HfTa₃C₄ [C2/m], biaxially strained by +2% in the (100) plane by GGA-PBEsol -> mean density of states in a window of roughly ±0.2 eV centred on E_F 0.305 states/eV per atom, elastic strain energy 16.99 meV/atom, average in-plane stress (σ_xx + σ_yy)/2 (tensile > 0) 11.83 GPa
ErNbO₂ [R3̄m] by GGA-PBEsol -> mean density of states in a window of roughly ±0.2 eV centred on E_F 1.727 states/eV per atom, Fermi-surface average of v_F 1.299 10⁵ m/s, spin polarisation in the vicinity of the Fermi level -75.41 %, largest local magnetic moment (spin contribution) 2.348 μB
CdSnS₃, 2D form by GGA-PBEsol -> mean density of states in a window of roughly ±0.2 eV centred on E_F 0.321 states/eV per atom
RuRhCo2 [C2/m], +2% biaxial strain in the (100) plane, other dimensions held by GGA-PBE -> mean density of states in a window of roughly ±0.2 eV centred on E_F 1.610 states/eV per atom, Fermi-surface average of v_F 2.808 10⁵ m/s, spin polarisation in the vicinity of the Fermi level -16.78 %, largest local magnetic moment (spin contribution) 1.529 μB, average in-plane stress (σ_xx + σ_yy)/2 (tensile > 0) 9.844 GPa